Relaxed structures from a DFT study of C on In's site in InAl3P4 (P-43m)

They can include metastable forms and reference structures, such as a clean host or a free molecule. Learned potentials proposed many of the starting structures, and made any amorphous part.

A periodic cell (Al18CIn5P24, atomic moments summing to 0.5 μB), relaxed in r2SCAN with forces of up to 0.22 eV/Å left:
48
Lattice="-5.5794 -5.5794 5.5794 -5.5794 5.5794 5.5794 -5.5794 0 -11.1589" pbc="T T T"
Al -8.328 -0.015 -8.398
P -7.114 1.511 -7.004
Al -8.427 -2.84 -5.643
In -5.614 0.019 -5.554
Al -8.483 2.892 -5.535
P -9.95 -4.365 -4.509
P -7.086 -1.507 -4.147
P -9.744 1.465 -4.111
Al -11.233 -2.905 -2.905
Al -11.234 2.864 -2.859
Al -8.398 -0.032 -2.808
Al -5.565 2.739 -2.767
Al -2.691 -0.059 -2.684
P -7.089 -4.183 -1.544
P -9.72 -1.581 -1.541
P -12.611 1.465 -1.496
P -9.755 4.136 -1.473
P -4.146 -1.462 -1.427
P -7.059 1.415 -1.441
In -11.165 -0.059 -0.08
Al -8.37 -2.853 -0.016
Al -8.408 2.78 -0.017
In -5.574 0.012 0.075
P -1.359 -1.303 1.328
P -9.717 1.397 1.431
P -7.047 4.119 1.43
P -9.645 -4.174 1.525
P -12.594 -1.483 1.454
P -7.036 -1.527 1.48
P -4.136 1.521 1.56
Al -14.054 -0.056 2.66
Al -5.541 -2.849 2.829
Al -8.36 -0.033 2.794
Al -11.172 2.766 2.768
Al -5.634 2.904 2.892
P -9.621 -1.566 4.137
P -4.125 -1.437 4.102
P -7.06 1.466 4.14
P -6.673 -4.367 4.363
C -5.337 -5.327 5.321
In -11.146 -0.052 5.513
In -5.6 -0.004 5.58
Al -8.328 2.855 5.625
Al -8.262 -2.896 5.65
P -9.722 1.459 6.977
P -7.084 -1.432 7.08
Al -8.448 0.055 8.398
P -9.956 -1.083 9.943
